Computed values

| compound | symmetry | system | method | remark | energy measured from that of the P3m1 ordering with an unlike-pair fraction of 25% [meV atom⁻¹] |
|---|---|---|---|---|---|
| Mg3Zn5O8 | P3m1, trigonal | P3m1 order with 12% unlike pairs | MACE-MPA-0 (machine-learned potential) | - | 0.645 |
| MgZnO2 | P3m1, trigonal | P3m1 order with 12% unlike pairs | PBE+U | doubtful: it includes the strain energy of another functional's geometry | 1.202 |
| HfSSe | P-3m1 | P-3m1 order with 12% unlike pairs | WC | doubtful: it includes the strain energy of another functional's geometry | -0.194 |
| Cd2STe | P63mc, hexagonal | P3m1 order with 50% unlike pairs | PET-MAD-S 1.6 (machine-learned potential) | - | 3.264 |
| PtSSe | P-3m1, trigonal | P-3m1 order with 12% unlike pairs | r2SCAN+D3(BJ) | doubtful: it includes the strain energy of another functional's geometry | -1.289 |
| GeSiC2 | P63mc | - | LAK | doubtful: it includes the strain energy of another functional's geometry | -7.738 |
| MgCd3Zn2O6 | P3m1, trigonal | P3m1 order with 12% unlike pairs | PBE+D4 | doubtful: it includes the strain energy of another functional's geometry | -1.060 |
| Cd2SSe | P3m1 | P3m1 order with 38% unlike pairs | vdW-DF-C09 | doubtful: it includes the strain energy of another functional's geometry | 0.146 |
| CdZnS2 | P3m1 | P3m1 order with 12% unlike pairs | PET-MAD-S 1.6 (machine-learned potential) | - | 0.585 |
| InGaP2 | P3m1, trigonal | P3m1 order with 12% unlike pairs | DFT-LDA | - | -0.054 |
| GaAlN2 | P3m1, trigonal | P3m1 order with 50% unlike pairs | PET-OMAD-S (machine-learned potential) | - | -0.052 |
| InGaN2 | P3m1 | P3m1 order with 12% unlike pairs | DFT (PBE) | doubtful: it includes the strain energy of another functional's geometry | -0.018 |
| TiSiC2 | P63mc | P3m1 order with 50% unlike pairs | DFT (PBEsol) | doubtful: it includes the strain energy of another functional's geometry | 43.77 |
| HfTaCN | P3m1 | P3m1 order with 62% unlike pairs | DFT (PBE) | doubtful: it includes the strain energy of another functional's geometry | -6.157 |
| Ga3Al5As8 | P3m1, trigonal | P3m1 order with 12% unlike pairs | DFT (PBE) | - | -0.598 |
| In4Te2SeS | P3m1, trigonal | P3m1 order with 12% unlike pairs | PBE+D3 | doubtful: it includes the strain energy of another functional's geometry | 0.220 |
| In2PSb | P3m1, trigonal | P3m1 order with 12% unlike pairs | PET-OMat-S (machine-learned potential) | - | -0.936 |
| Ga2NP | P3m1 | P3m1 order with 50% unlike pairs | PET-OMat-S (machine-learned potential) | - | 18.57 |
| Pt4S3Se5 | P3m1, trigonal | P3m1 order with 12% unlike pairs | r2SCAN+D3(BJ) | - | 0.495 |
| TaSiC2 | P63mc, hexagonal | P3m1 order with 50% unlike pairs | PET-OMAD-S (machine-learned potential) | - | 66.06 |
| InAlN2 | P3m1 | P3m1 order with 12% unlike pairs | r2SCAN meta-GGA | doubtful: it includes the strain energy of another functional's geometry | 0.405 |
| Zn2STe | P3m1, trigonal | P3m1 order with 38% unlike pairs | Stillinger-Weber (force field) | - | 2.285 |
| HgZnSe2 | P3m1, trigonal | P3m1 order with 12% unlike pairs | PET-OMAD-S+D3(BJ) (machine-learned potential) | - | -0.883 |
| Ga4TeSe2S | P3m1 | P3m1 order with 0% unlike pairs | PBE+D3(BJ) | - | -0.285 |
| InScN2 | P3m1, trigonal | P3m1 order with 12% unlike pairs | DFT (PBEsol) | doubtful: it includes the strain energy of another functional's geometry | -17.22 |